DFT (r2SCAN) predicts that CaSiF6 (R-3) has a modulus of rigidity (G) of 20 GPa and a Young's modulus of 38 GPa.